Computed values

When a B-on-S substitution (B_S) in 2H-WS2 in P6_3/mmc is calculated with DD-RSH-CAM, the max. stable charge state q is 0.00 e and the lower end of the stable charge-state range is -1 e.
We ran DD-r2SCAN on an In vacancy paired with the H interstitial (V_In–H_i) in cubic InP in F-43m (lowest formation energy configuration for each q) and found that its lowest principal value of the defect elastic dipole, q = -1, Fermi energy at the valence-band maximum (expansion positive) is -5.6 eV, its middle eigenvalue of the elastic dipole tensor, charge state -1, EF at the valence band maximum (positive for lattice expansion) is -3.6 eV and its largest principal value of the elastic dipole tensor in charge state -1 with the Fermi level at the VBM (positive for lattice expansion) is -2.0 eV.
When tricarbonyl(trimethylenemethane)ruthenium adsorbed on a full inhibitor layer of pyridine (bound by pyridine + H* → C5H6N*; 1.4 per nm²), less one molecule per cell, on amorphous TiO2 with 4.1 OH/nm² (in-plane cell area 1.46 nm²) is calculated with rev-vdW-DF2//r2SCAN+rVV10 (remark: not checked against measurements; one patch of a glass that a learned potential made), the non-dissociative adsorption energy (negative if bound) is -0.56 eV.
We ran r2SCAN+rVV10 on HfO2:(Sc,Nb) in the polar Pca2₁ phase, on 6.25% and 6.25% of cation sites respectively (unstressed, disorder represented by a single Hf28Sc2Nb2O64 quasirandom cell) and found that its mean static dielectric constant at fixed strain is 22.0, its ε11^S (static, a = long axis) is 19.6, its εb at fixed strain (static) is 23.9 and its static k value along the polar c axis at fixed strain is 22.4.
We ran optB88-vdW//rev-vdW-DF2 on CH3NH2 on Ru(10-15) (remark: the same calculation in rev-vdW-DF2 missed its lab check) and found that its surface binding energy of the adsorbate, Eb (negative if bound) is -1.56 eV and its formation energy taking CH4(g), NH3(g) and H2(g) as reference states is -0.53 eV.
When a C-on-B substitution (C_B) in h-BN in P6_3/mmc (at the measured lattice, charge +1, D3h symmetry, atom: the defect's C, with 3 N as neighbours) is calculated with RPBE, the Einstein frequency along the stiffest axis (all other atoms fixed) is 1197 cm⁻¹.
When an O atom (neighbours Ga at 1.87 Å (which has 3 O), In at 2.26 Å (6 O), In at 2.27 Å (6 O), In at 2.39 Å (6 O); 2.6 Å from the defect) at an O vacancy (charge +1; the missing O was bonded to 1 In and 2 Ga; nearest metals Ga at 1.9 Å, Ga at 2.0 Å, In at 2.5 Å, In at 2.9 Å and Ga at 3.2 Å) in amorphous In-Ga-O with In:Ga = 1:1 is calculated with LAK on r2SCAN geometries (remark: a learned potential made the glass; it may ionize in a larger cell; this form is never the stable one in HSE06), the s-orbital spin population in the atom's PAW sphere is 0.009 electrons and the p component of the local spin magnetization in the PAW sphere is 0.057 electrons.
We ran r2SCAN-D4/SMD//B3LYP-D4 on the aqueous reaction H2O + Si(OH)(OSiH3)2(NHSiH3) → SiH3(OH) + Si(OH)2(OSiH3)(NHSiH3) (undissociated molecules at 1 mol/L in pure water, no explicit solvent) (remark: checked against only a few measurements) and found that its reaction free energy at 25 °C is 3.1 kJ mol⁻¹.
We ran ωB97M-V/SMD//B3LYP-D4 with 12 explicit outer waters on SbF6⁻ (aq) (octahedral, S = 0) and found that its combined IAO charge of all outer-sphere H2O molecules is -0.12 e.
When the gas-phase dissociation Ta(NtBu)F⁺ → TaF + NtBu⁺ (rearranged) is calculated with ωB97M-V//ωB97X-D3(BJ) (remark: not checked against measurements), the 0 K dissociation energy is 4.56 eV.
We ran r2SCAN+rVV10//rev-vdW-DF2 on the transfer of 2 InBr3 units from the solid to the gas phase as In2Br6 (2-formula-unit primitive cell of the layered C2/m crystal) (remark: the same calculation in rev-vdW-DF2 missed its lab check on differences between like compounds; the volume may be wrong, to judge by measurements) and found that its E_sub (no ZPE or thermal corrections) is 188.6 kJ mol⁻¹ and its ΔH_subl at T = 298 K is 183.8 kJ mol⁻¹.
When an O atom (bonded to 2 In and 2 Zn; 3.85 Å from the defect) at an O vacancy (charge 0; the missing O was bonded to 3 In and 1 Ga; nearest metals In at 2.2 Å, Ga at 2.2 Å, In at 2.4 Å, In at 2.8 Å and In at 3.0 Å) in low-density amorphous InGaZnO4 (5.53 g/cm³) is calculated with HSE06 on r2SCAN geometries (remark: such values missed their lab check; a learned potential made the glass), the nuclear quadrupole coupling constant C_Q of ¹⁷O is -3.77 MHz.
When an extra Cu atom in amorphous Ge2As3Se5 (charge +1, mean over cells' lowest sites) is calculated with r2SCAN meta-GGA (remark: a learned potential made the glass; the guest binds to a flaw of the glass in some cells), the Bader charge on the Cu atom is 0.40 e and the net magnetic moment (spin) is 0 μ_B.
When the aqueous conversion of [In(C7H3NO4)(H2O)4]⁺ (pentagonal bipyramidal, singlet, ligand bound by 2 carboxyl O and 1 ring N) to [In(C7H3NO4)(H2O)3]⁺ (octahedral, singlet, ligand bound by 2 carboxyl O and 1 ring N) (balanced by liquid water; ligand, in any protonation state: dipicolinate) is calculated with PBE0-D3(BJ)/SMD//B3LYP-D4 with no outer waters (remark: not checked against measurements), the ΔG°(25 °C) is 6.7 kJ mol⁻¹.
We ran r2SCAN meta-GGA on Bi impurity at the Σ5 (310)[001] symmetric tilt grain boundary in face-centered cubic Cu (solute coverage of one atom per 0.81 nm²) (remark: only its sign was checked against measurements) and found that its Rice-Wang change in work of separation per solute atom, solute left in its as-cleaved position (negative if embrittling) is -1.28 eV and its areal change in separation energy caused by the solute, with no solute rearrangement to other sites on the fracture surface is -0.25 J m-2.
We ran r2SCAN meta-GGA on a Zn atom (bonded to 4 O; 3.76 Å from the defect) at an O vacancy (charge +2; the missing O was bonded to 4 Zn; nearest metals Zn at 1.9 Å, Zn at 2.4 Å, Zn at 2.7 Å, Zn at 2.8 Å and Ga at 3.1 Å) in amorphous Ga-Zn oxide (Ga:Zn = 1:5) (remark: not checked against measurements; a learned potential made the glass; includes a lasting rearrangement of the glass; without the cell's charged background, about 0.2 eV higher per unit of positive charge; with the core hole its sign may differ) and found that its initial-state zinc 1s core-electron binding energy minus its mean value in the film without defects is -0.20 eV and its initial-state zinc 1s core-electron binding energy minus that of the same atom without the defect is 0.04 eV.
We ran CCSD(T)//ωB97X-D3(BJ) on O atom loss from gaseous ReO2Cl2 to form ReOCl2 (remark: not checked against measurements; some of this molecule's thresholds have a large triples correction) and found that its bond dissociation energy (BDE) at 0 K is 5.66 eV.
When interstitial Sr in amorphous Al2O3 (εF = Eg/2, referenced to the VBM) is calculated with PBEsol on r2SCAN geometries (remark: not checked against measurements; a learned potential made the glass), the preferred charge state is 2 e.
When the gas-phase dissociation GeCl3(NEtMe) → GeCl3 + NEtMe is calculated with B2GP-PLYP-D3(BJ)//ωB97X-D3(BJ) (remark: not checked against measurements), the bond dissociation energy (BDE) at 0 K is 3.14 eV.
When sphalerite-structure GaN:Y (25 at.% of cations) (unstressed, disorder represented by a single Ga36Y12N48 quasirandom cell) is calculated with r2SCAN+rVV10, the V per cation is 25.55 Å³.
When a neutral Fe atom interacting with a neutral Rh atom in vacuum (lowest-lying state found, measured from the free-atom dissociation limit) is calculated with scalar-relativistic Hartree-Fock (remark: not checked against measurements), the interaction potential at an internuclear distance of 0.6 Å is 1010.3 eV, the interaction potential at an internuclear distance of 0.7 Å is 546.3 eV, the interaction potential at an internuclear distance of 0.8 Å is 310.5 eV, the interaction potential at an internuclear distance of 0.9 Å is 184.7 eV, the interaction potential at an internuclear distance of 1 Å is 113.3 eV and the interaction potential at an internuclear distance of 1.1 Å is 70.83 eV.
We ran r2SCAN+rVV10 on a surface O atom (bonded to Si, and to Hf of the adsorbate; 0.3 Å below the adsorbate-free surface's top heavy atom) beside the adsorbed product of the step O-HfI3* + NH3 → O-HfI2(NH2)* + HI (earlier: HfI4 binds at O-H and loses I as HI) on α-cristobalite SiO2(101) with 4.9 single silanols per nm² (coverage 0.61 per nm²) (remark: the product may have lower forms) and found that its r(O-Si) is 1.62 angstrom and its r(O_surf–Hf_ads) is 1.92 angstrom.
We ran r2SCAN meta-GGA on the Mn-O pair (Mn on Al's site and interstitial O) in Al in Fm-3m (108-site supercell) (remark: not checked against measurements; may not be converged with the k-mesh; only an order of magnitude, with no vibrational entropy) and found that its base-10 logarithm of the mass-action constant for pair formation at 100 °C (dilute solution, concentrations per host atom) is 1.6 and its base-10 logarithm of the mass-action constant for pair formation at 400 °C (dilute solution, concentrations per host atom) is 1.4.
We ran r2SCAN meta-GGA on a random fcc Ir0.75Rh0.25 alloy and found that its a0 is 3.834 angstrom, its average Ir-Ir bond length is 2.710 angstrom, its average iridium-rhodium bond length is 2.712 angstrom and its average Rh-Rh bond length is 2.716 angstrom.
When β-Ga2O3 (C2/m) with 8.33% Nb occupancy of the Ga sublattice (N_Nb = 3.2×10²¹ cm⁻³) (neutral dopants periodically arranged on Cs sites with 6-fold oxygen coordination, undoped lattice constants from r2SCAN, SOC omitted) is calculated with TASK on r2SCAN geometries (remark: not checked against measurements; dopant states pin the Fermi level, so the carrier count is an estimate), the mean energy of the minority-spin Nb d level in the conduction band (above the valence band edge) is 7.00 eV, the bottom of the minority-spin Nb d level in the conduction band (above the valence band edge) is 6.42 eV, the top of the minority-spin Nb d level in the conduction band (above the valence band edge) is 7.48 eV, the occupancy of the minority-spin Nb d level in the conduction band is 0.0 % and the share on Nb of the minority-spin Nb d level in the conduction band is 66 %.
We ran ωB97M-V//ωB97X-D3(BJ) on the gas-phase dissociation SnMeCl2⁻ → SnMeCl⁻ + Cl (remark: not checked against measurements) and found that its 0 K dissociation energy is 4.47 eV.
We ran HSE06 hybrid DFT on a Ga vacancy near the interface of Al2O3 on GaN(0001) (1.6 Å into the GaN from interface 2, the N face, (000-1), of GaN against Al2O3, at a site bonded to 4 N) (remark: one site in one model; the defect moves or rebonds away from this site; this method missed its lab check) and found that its thermodynamic transition level ε(+2/-1) relative to the valence band maximum of amorphous Al2O3 is 2.92 eV and its thermodynamic transition level (+2/-1), energy below the conduction band minimum of amorphous Al2O3 is 2.52 eV.
We ran detailed balance with unit sticking on RPBE//rev-vdW-DF2 on adsorbed CH3CCH on silicon-terminated MoSi2(10-11) (hexagonal polymorph) (remark: the same calculation in rev-vdW-DF2 missed its lab check on binding energies) and found that its log10 k_des(200 °C) in s⁻¹ is 0.7, its log10 k_des(300 °C) in s⁻¹ is 3.7 and its log10 k_des(400 °C) in s⁻¹ is 5.8.
We ran PW6B95-D3(BJ)//ωB97X-D3(BJ) on SiCl4 + SiH2I2 → SiCl3I + SiH2ClI (gas-phase ligand exchange) (remark: not checked against measurements) and found that its heat of reaction ΔH at 298 K is 6.0 kJ mol⁻¹.
When Si3Ge (P-4m2) with Al on 4.17% of the Si sites (1.5×10²¹ cm⁻³) (ordered alloy, periodic array of neutral dopants, site beside 2 Si and 2 Ge, at the undoped r2SCAN lattice, site symmetry mm2, no spin-orbit coupling) is calculated with r2SCAN meta-GGA (remark: the same calculation in HSE06 missed its lab check; another form is close in energy, and other methods may prefer it), the optical hole mass with EF shifted rigidly in the undoped host bands to give the same hole count is 0.373 m0 and the unscreened plasma energy of the undoped host in the rigid-band approximation at the same hole concentration is 2.36 eV.
When the surface reaction Ti(NH)F4_ads → TiF4_ads + NH_ads at the N/Ti-terminated (100) surface of TiN is calculated with rev-vdW-DF2 (remark: this method missed its lab check; the barrier may be too low, as DFT didn't follow the whole path), the transition-state energy relative to the adsorbed reactant is 2.21 eV.
When an O atom (bonded to 3 In and 1 Ga; 2.75 Å from the defect) at an O vacancy holding one H (charge +1; as H on metal; the missing O was bonded to 2 In, 1 Ga and 1 Zn; nearest metals In at 2.1 Å, Zn at 2.2 Å, In at 2.2 Å, Ga at 2.4 Å and In at 3.6 Å) in amorphous In-Ga-Zn oxide (In:Ga:Zn = 10:1:1) is calculated with r2SCAN meta-GGA (remark: not checked against measurements; a learned potential made the glass; without the cell's charged background, about 0.2 eV higher per unit of positive charge; with the core hole its sign may differ), the initial-state oxygen 1s core-electron binding energy minus its mean value in the film without defects is 0.29 eV and the initial-state oxygen 1s core-electron binding energy minus that of the same atom without the defect is 0.23 eV.